* tantalum arsenide (#109), unsupported 0.59-nm-thick nanosheet with (001) faces, made, 4 atomic layers, unlike faces with the top one Ta-terminated, with 8.4 H atoms/nm² adsorbed in an ordered layer on the top face: RPBE on rescaled r2SCAN geometries (remark: not checked against measurements) hydrogen adsorption energy ΔE_ads per adatom (referenced to ½ H2, negative if favorable, without zero-point correction) -0.84 eV